Simulation summary

According to r2SCAN, a (100) slab of aluminum nitride (F4̄3m, no. 216) (N atom 1.11 Å below the topmost atom on the Al-terminated side of a relaxed 19.7 Å thick (1×1) slab, other side N-terminated, cleaved between planes 1.09 Å apart) (remark: may depend on the slab's thickness) has an out-of-plane displacement Δz from the bulk site (positive outward) of 0.00 Å, a lateral atomic relaxation from the bulk-truncated position of 0.00 Å, a q_Bader of -2.45 e, a d_min(N-Al) of 1.897 Å and a local magnetic moment of 0.06 Bohr magnetons.
According to TASK on r2SCAN+rVV10 geometries, a shorted capacitor of polar (Pca21) ZrO2 (001) between Mo(110) electrodes (8 cation planes thick, bcc Mo strained to fit the film, abrupt single-domain model, polarization counted from cubic fluorite, with 1/2 O removed and 1/2 F added for each outermost cation at its top interface, at the top electrode) (remark: the same calculation in r2SCAN+rVV10 missed its lab check; includes any change in the interface's bonding) has a Φ_n(P away from electrode) − Φ_n(P toward electrode) of -0.30 eV.